Simulation summary

crystal & symmetry & system & functional & theoretical lowest direct band-gap energy E_dir [eV] \\
\hline
cubic SrF2 & Fm-3m & (110) surface, 10.4 Å film & HSE06@PBE & 7.423 \\